First-principles data

According to DFT (LDA), In₃As₂N (space group Cmc2₁) (remark: doubtful: it includes the strain energy of another functional's geometry) has a mixing energy relative to InN and InAs in the P63mc structure of 58.30 meV/atom.